bulk crystalline SnO2 (P42/mnm), etch reaction SnO2(s) + 4 CH3COOH(g) → Sn(CH3COO)4(g) + 2 H2O(g) by rev-vdW-DF2//r²SCAN+rVV10 (remark: only r2SCAN+rVV10 has a lab check's verdict) -> energy of the overall reaction per atom removed 0.07 eV
fluorinated wz-ZnO(10-10), 11.9 F nm⁻², reaction Zn* + 2 F* + 2 CH3OH(g) → Zn vacancy + Zn(OCH3)2(g) + 2 HF(g) at a top Zn atom (originally bonded to 4 F and 1 O), 1.34 nm² surface cell by HSE06-D3(BJ)//r²SCAN+rVV10 (remark: r2SCAN+rVV10 missed its lab check on which materials etch; the surface is metastable, as it has a lower form) -> energy of the overall reaction per atom removed 3.36 eV
fluorinated β-Ga2O3(010) with 11.6×10¹⁴ F/cm², reaction Ga* + 3 F* + Hdmae(g) → Ga vacancy + GaF2(dmae)(g) + HF(g) (dmae = 2-dimethylaminoethoxide) at a top Ga atom (originally bonded to 3 F and 2 O), 1.37 nm² surface cell by RPBE//r²SCAN+rVV10 (remark: r2SCAN+rVV10 missed its lab check on which materials etch; the surface is metastable, as it has a lower form) -> energy of the overall reaction per atom removed 1.57 eV
amorphous Al2O3 (7.2 F nm⁻²), reaction Al* + 3 F* + 3 SiBr4(g) → Al vacancy + AlBr3(g) + 3 SiFBr3(g) at a top Al atom (originally bonded to 2 O and 2 F), 1.11 nm² surface cell by ωB97M-V//r²SCAN+rVV10 (remark: r2SCAN+rVV10 missed its lab check on which materials etch; one patch of a glass that a learned potential made; the surface is metastable, as it has a lower form) -> energy of the overall reaction per atom removed 2.21 eV
LaF3 (0001), reaction La* + 3 F* + 3 Hhfac(g) → La vacancy + La(hfac)3(g) + 3 HF(g) at a top La atom (originally bonded to 9 F), 1.33 nm² surface cell by HSE06-D3(BJ)//r²SCAN+rVV10 (remark: r2SCAN+rVV10 missed its lab check on which materials etch) -> energy of the overall reaction per atom removed 4.55 eV
LaCl3 (10-10), reaction La* + 3 Cl* + 2 pyridine(g) → La vacancy + LaCl3(py)2(g) (py = pyridine) at a top La atom (originally bonded to 8 Cl), 1.96 nm² surface cell by r²SCAN+rVV10 (remark: not checked against measurements) -> energy of the overall reaction per atom removed 2.47 eV
bulk AlF3 (R-3c), etch reaction AlF3(s) + 2 HCOOH(g) → AlF(HCOO)2(g) + 2 HF(g) by rev-vdW-DF2//r²SCAN+rVV10 (remark: only r2SCAN+rVV10 has a lab check's verdict) -> energy of the overall reaction per atom removed 2.75 eV
HfF4(100), reaction Hf* + 4 F* + 2 HI(g) → Hf vacancy + HfF2I2(g) + 2 HF(g) at a top Hf atom (originally bonded to 6 F), 1.52 nm² cell by RPBE//r²SCAN+rVV10 (remark: r2SCAN+rVV10 missed its lab check on which materials etch) -> energy of the overall reaction per atom removed 1.52 eV
HfF4(100) with one added HfF4 unit, reaction Hf* + 4 F* + NH3(g) → HfF4(NH3)(g) at the added Hf atom (originally bonded to 6 F), 1.52 nm² surface cell by rev-vdW-DF2//r²SCAN+rVV10 (remark: not checked against measurements) -> energy of the overall reaction per atom removed 0.40 eV
fluorinated bixbyite In2O3(111), with 3.4 F per nm², reaction In* + 3 F* + 2 CH4(g) → In vacancy + InF(CH3)2(g) + 2 HF(g) at a top In atom (originally bonded to 3 O and 3 F), 1.78 nm² cell by r²SCAN+rVV10 (remark: this method missed its lab check on which materials etch) -> energy of the overall reaction per atom removed 8.01 eV
β-ZrF4(100) + 1 ZrF4 unit, reaction Zr* + 4 F* + 2 HNMe2(g) → ZrF2(NMe2)2(g) + 2 HF(g) at the added Zr atom (originally bonded to 6 F), 1.54 nm² surface cell by r²SCAN+rVV10 (remark: this method missed its lab check on which materials etch) -> energy of the overall reaction per atom removed 4.35 eV
MgCl2 (10-14), reaction Mg* + 2 Cl* + Hacac(g) → Mg vacancy + MgCl(acac)(g) + HCl(g) at a top Mg atom (originally bonded to 5 Cl), 1.56 nm² surface cell by HSE06-D3(BJ)//r²SCAN+rVV10 (remark: r2SCAN+rVV10 missed its lab check on which materials etch) -> energy of the overall reaction per atom removed 2.82 eV